First-principles data

Q: What does rev-vdW-DF2//r²SCAN+rVV10 give for the reaction N-H* + WF6 → N-WF5* + HF (first ligand exchange) on β-Si3N4(10-10) with 4.5 NH2 and 4.5 NH per nm² (1.32 nm² cell) (remark: not checked against measurements; other bonds change too)?
A: The reaction energy from separated reactants to separated products is -0.72 eV, the reaction energy ΔEr before product desorption, referenced to the separated reactants is -1.27 eV and the desorption energy of the gaseous byproduct is 0.55 eV.

Q: What does RPBE//rev-vdW-DF2 give for Si3H8* + Br* -> SiH3SiH2SiH2* + HBr* on Si/Ti-terminated C54 TiSi2 (131) (lattice parameters a < b < c) (remark: not checked against measurements; a bond is so stretched that an adsorbate may be little more than its pieces)?
A: The energy change of the surface reaction, each species adsorbed on its own is 0.91 eV.

Q: What does PBE0-D3(BJ) on r²SCAN+rVV10 geometries give for the reaction Nb-O + HBr → Nb-Br + H-O of one molecule with one Nb-O bond in Nb2O5 with an amorphous structure (site-averaged over 3 representative bonds) (remark: the same calculation in r2SCAN+rVV10 missed its lab check on reaction energies; a learned potential made the glass; the search is unsure in glasses with a metal; many such bonds gave no path; at some sites the attacked bond doesn't fully break)?
A: The energy of reaction from the separated gas molecule and glass, negative when energetically favored is 0.10 eV.

Q: What does rev-vdW-DF2//r²SCAN+rVV10 give for the reaction Si2Cl6 → SiCl3* + SiCl3* (dissociative adsorption; SiCl3 = trichlorosilyl) on Si(100) p(2×2) with buckled dimers and no adsorbates (1.18 nm² supercell) (remark: not checked against measurements)?
A: The E_rxn of the product vs. separated reactants is -2.77 eV and the ΔE from the isolated reactants to the product at the lowest-energy site found is -2.85 eV.

Q: What does r²SCAN+rVV10 give for the reaction Al-O + H2 → Al-H + H-O of one molecule with one Al-O bond in Al2SiO5 with an amorphous structure (one representative scissile bond (1.87 Å), attacked Al centre bound to 5 O, leaving-group O bound to 4 Al at 84°, 123° and 138° to the scissile bond) (remark: this method missed its lab check on reaction energies; a learned potential made the glass; other bonds change too; the search is unsure in glasses with a metal)?
A: The energy of reaction from the separated gas molecule and glass, negative when energetically favored is 2.21 eV.

Q: What does RPBE//rev-vdW-DF2 give for the NiCl2* → NiCl* + Cl* step on NiSi2(111) with Si termination and 8.7 Cl per nm² preadsorbed (surface cell area 1.15 nm²) (remark: this method puts whole depositions too far uphill; the surface itself rearranges; the layer rearranges into a higher form than its reference, and a lower one may exist)?
A: The energy change of the surface reaction, each species adsorbed on its own is -0.47 eV.

Task: estimate the r²SCAN+rVV10//rev-vdW-DF2 result for the dissociation step *AlH(CH3)2F → *AlH(CH3)F + *CH3 on the (110) facet of RuAl terminated by both Al and Ru (remark: this method puts whole depositions too far uphill; the slab's lower magnetic state isn't used).
Answer: energy change of the surface reaction, each species adsorbed on its own -0.93 eV

Q: What does optB88-vdW//rev-vdW-DF2 give for the reaction CH3CH* → CH3C* + H* on Al/Cu-terminated η2-CuAl(001) (axes b < c < a) (remark: not checked against measurements)?
A: The energy change of the surface reaction, each species adsorbed on its own is 0.58 eV.

Q: What does r²SCAN+rVV10//rev-vdW-DF2 give for the reaction Si2Cl6* → 2 SiCl3* on Mo/Si-terminated tetragonal MoSi2(110) (remark: not checked against measurements)?
A: The energy change of the surface reaction, each species adsorbed on its own is -1.01 eV.

Task: estimate the RPBE//r²SCAN+rVV10 result for the etch step *TaF2 + *F → TaF3(g) (the Ta is an adatom, and takes F from the terrace) on Ta(110) + 0.8 F nm⁻² (terrace) (1.23 nm² surface cell) (remark: not checked against measurements; a structure isn't fully relaxed).
Answer: reaction energy to the separated products 2.89 eV, desorption energy of the product molecule 2.25 eV and E_des (from the most stable adsorbed form found) 2.60 eV

Q: What does RPBE//rev-vdW-DF2 give for the dissociation of adsorbed Si3H8 into adsorbed SiH3SiH2SiH2 and adsorbed H on the Si-terminated (011) surface of PtSi (b < a < c setting) precovered with 6.3 Cl per nm² (surface cell area 1.58 nm²) (remark: not checked against measurements; the surface itself rearranges)?
A: The energy change of the surface reaction, each species adsorbed on its own is 1.04 eV.

Q: What does r²SCAN+rVV10//rev-vdW-DF2 give for the reaction Al(EtCp)Cl2* → Al(EtCp)Cl* + Cl* on Al-terminated NiAl(100) (remark: this method puts whole depositions too far uphill; an adsorbate's ring lies on the surface, and has nearly left its metal)?
A: The energy change of the surface reaction, each species adsorbed on its own is 0.02 eV.

Q: What does optB88-vdW//rev-vdW-DF2 give for the reaction chd* → cyclo[CH2CHCHCHCHCH]* + H* on Si/Ti-terminated Ti5Si3(0001) (chd: 1,3-cyclohexadiene) (remark: not checked against measurements; the program warned about an electronic state)?
A: The energy change of the surface reaction, each species adsorbed on its own is -0.93 eV.

Task: estimate the r²SCAN+rVV10 result for the etch step *RuO2 + *F → RuO2F(g) (the Ru is an adatom, and takes F from the terrace) on Ru(10-10) with 9.8 F per nm² on its terrace (0.92 nm² cell) (remark: not checked against measurements; r2SCAN+rVV10's magnetism here may be an artefact).
Answer: reaction energy with the products still adsorbed 0.03 eV and energy of reaction forming the adsorbed product, lowest-energy structure found -0.28 eV

Task: estimate the r²SCAN+rVV10//rev-vdW-DF2 result for cleavage of hydrogen from surface-bound CH3CHCH2N(CH3)CH3, with CH3N(CH3)CH2CHCH2 and H both staying adsorbed, on Ni2Al3(10-11) terminated by aluminum (remark: not checked against measurements).
Answer: energy change of the surface reaction, each species adsorbed on its own -0.18 eV

Q: What does r²SCAN+rVV10//rev-vdW-DF2 give for the reaction Ir(cyclo[CCHCHCHCH])* → Ir* + cyclo[CCHCHCHCH]* on Al/Ir-terminated IrAl(110) precovered with 4.9 AlCl per nm² (surface cell area 1.02 nm²) (remark: this method puts whole depositions too far uphill; the layer rearranges into a higher form than its reference, and a lower one may exist; an adsorbed state may be short-lived)?
A: The energy change of the surface reaction, each species adsorbed on its own is 0.93 eV.

Task: estimate the rev-vdW-DF2 on r²SCAN+rVV10 geometries result for the reaction Si-H + NH3 → Si-NH2 + H2 of one molecule with one Si-H bond in a-Si:H with 10 at.% H (H12Si108 model) (at a 1.5 Å bond chosen as representative, where the Si under attack has one H neighbor at 1.50 Å and three Si at 2.35, 2.36 and 2.36 Å, and the leaving H is bound to 1 Si) (remark: the same calculation in r2SCAN+rVV10 missed its lab check on reaction energies; a learned potential made the glass; some cells of the glass have a lower form).
Answer: ΔEr (free gas + empty glass → reacted glass + free gaseous byproduct, < 0 if favorable) 0.03 eV

Q: What does r²SCAN+rVV10//rev-vdW-DF2 give for CpRh(COD)* + O* -> CpRh(cyclo[CH2CH2CHCHCH2CHCHCH])* + OH* on rhodium(100) (cod: 1,5-cyclooctadiene) (remark: this method puts whole depositions too far uphill; an adsorbate's ring lies on the surface, and has nearly left its metal)?
A: The energy change of the surface reaction, each species adsorbed on its own is -2.08 eV.

Task: estimate the optB88-vdW//rev-vdW-DF2 result for the reaction CH3CH(CH3)NCHCNCH(CH3)CH3* → CH3CH(CH3)NCHCNC(CH3)CH3* + H* on Co/Si-terminated CoSi2(110) (remark: not checked against measurements).
Answer: energy change of the surface reaction, each species adsorbed on its own 0.42 eV

Task: estimate the rev-vdW-DF2//r²SCAN+rVV10 result for the reaction OMe* → O* + CH3* (ligand's decomposition on a metal; following MeOH → OMe* + H) on clean (111) surface of Ir (1.02 nm² surface cell) (remark: not checked against measurements).
Answer: reaction energy ΔE -0.19 eV and reaction energy for forming the product at the most favourable site found -0.49 eV

Task: estimate the r²SCAN+rVV10//rev-vdW-DF2 result for the reaction SiH2I2* → SiHI2* + H* on Co/Si-terminated CoSi(100) precovered with 5.1 I per nm² (1.17 nm² cell) (remark: not checked against measurements; it may split as it lands; the layer rearranges into a higher form than its reference, and a lower one may exist; the search may have missed a lower arrangement of the layer; the slab's lower magnetic state isn't used).
Answer: energy change of the surface reaction, each species adsorbed on its own 0.14 eV

Q: What does rev-vdW-DF2 give for the reaction Ni(tmeda)Cl2* + H* → Ni(tmeda)Cl* + HCl* on Ni/Si-terminated NiSi(010) (axes b < a < c) (tmeda: tetramethylethylenediamine) (remark: this method puts whole depositions too far uphill)?
A: The energy change of the surface reaction, each species adsorbed on its own is 0.85 eV.

Task: estimate the HSE06-D3(BJ)//r²SCAN+rVV10 result for the etch step HCl(g) → Cl (on 2 Sr) + H (on 1 OH), with the surface's Sr-O parted (HCl splitting its H-Cl bond, starting over Sr and O) on tetragonal SrTiO3(001) (SrO termination), hydroxylated: 3.3 nm⁻² OH bridging two Sr, 3.3 nm⁻² lattice OH (1.21 nm² surface cell) (remark: not checked against measurements; the surface is metastable, as it has a lower form).
Answer: reaction energy with the separated reactants as the zero of energy -1.81 eV and E_product − E_reactants for the same dissociation (reactants separated, product the lowest in energy found and possibly bonded otherwise than written) -2.22 eV

Task: estimate the r²SCAN+rVV10//rev-vdW-DF2 result for the surface reaction COH* → CO* + H* on aluminum-terminated D023-ZrAl3(110) (remark: not checked against measurements).
Answer: energy change of the surface reaction, each species adsorbed on its own -0.91 eV

Q: What does rev-vdW-DF2 give for CHCCC_ad → CCCC_ad + H_ad on the (010) facet of ScSi terminated by both Sc and Si (axis lengths c < a < b) (remark: not checked against measurements)?
A: The energy change of the surface reaction, each species adsorbed on its own is 0.10 eV.

Task: estimate the r²SCAN+rVV10 result for the reaction Zr-O + H2 → Zr-H + H-O of one molecule with one Zr-O bond in Zr2Al2O7 with an amorphous structure (for cleavage of one 2 Å bond chosen for its low final-state energy, with attack on Zr bound to 6 O and the leaving O bridging 3 Zr at 103° and 126° to the cleaved bond) (remark: this method missed its lab check on reaction energies; a learned potential made the glass; other bonds change too; the search is unsure in glasses with a metal; the attacked bond doesn't fully break).
Answer: energy of reaction from the separated gas molecule and glass, negative when energetically favored 0.53 eV

Q: What does RPBE//r²SCAN+rVV10 give for the reaction O-H* + O-B(OH)2* → (O)2B(OH)* + H2O (condensation; following O-H* + BCl3 → O-BCl2* + HCl and then O-BCl2* + H2O → O-BCl(OH)* + HCl and then O-BCl(OH)* + H2O → O-B(OH)2* + HCl; the grafted B is bonded to one O of the surface) on amorphous SiO2 with 4.1×10¹⁴ OH/cm² (1.45 nm² surface cell) (remark: not checked against measurements; one patch of a glass that a learned potential made)?
A: The reaction energy to the separated products is -0.15 eV, the E_rxn to the isolated products, best site sampled is -0.15 eV, the ΔEr to the adsorbed product state, prior to desorption is -0.15 eV and the desorption energy E_des (gaseous product) is 0.00 eV.

Task: estimate the rev-vdW-DF2//r²SCAN+rVV10 result for the ligand transfer F* + TiCl4 → Cl* + TiFCl3, which hands Cl to the added Zn atom (originally bonded to 5 F) on ZnF2(110) with one added ZnF2 unit (1.65 nm² cell) (remark: not checked against measurements; the product has a lower form).
Answer: reaction energy from the most strongly bound state found to the separated products 1.21 eV

Q: What does r²SCAN+rVV10//rev-vdW-DF2 give for the reaction HCHO* → HCO* + H* on Mo(110) precovered with 1.7 PhEt per nm² (1.75 nm² cell, PhEt: ethylbenzene) (remark: not checked against measurements; the search may have missed a lower arrangement of the layer)?
A: The energy change of the surface reaction, each species adsorbed on its own is -0.55 eV.

Task: estimate the PBE0-D3(BJ) on r²SCAN+rVV10 geometries result for the reaction P=O + H2 → P(H)-OH of one molecule with one P=O bond in glassy phosphosilicate network of composition Si32P4O74 with 0.125 P atoms per Si (at one 1.46 Å double bond between the attacked P (bonded to 4 O) and O (bonded to 1 P), selected for its low transition state) (remark: the same calculation in r2SCAN+rVV10 missed its lab check on reaction energies; the glass is a bond-switching model).
Answer: energy of reaction from the separated gas molecule and glass, negative when energetically favored 0.84 eV

Task: estimate the PBE0-D3(BJ) on r²SCAN+rVV10 geometries result for the reaction Ca-O + H2 → Ca-H + H-O of one molecule with one Ca-O bond in CaMgSi2O6 with an amorphous structure (a single representative Ca–O bond, 2.33 Å, whose attacked Ca has 8 O nearest neighbours and whose leaving O has 1 Si, 1 Mg and 2 Ca at angles of 84°, 91° and 140° to it) (remark: the same calculation in r2SCAN+rVV10 missed its lab check on reaction energies; a learned potential made the glass; other bonds change too; the search is unsure in glasses with a metal).
Answer: energy of reaction from the separated gas molecule and glass, negative when energetically favored 1.84 eV

Q: What does optB88-vdW//rev-vdW-DF2 give for the loss of one H atom from adsorbed HCOOH to the Pt(111) surface, leaving COOH* and H* (remark: not checked against measurements)?
A: The energy change of the surface reaction, each species adsorbed on its own is -0.34 eV.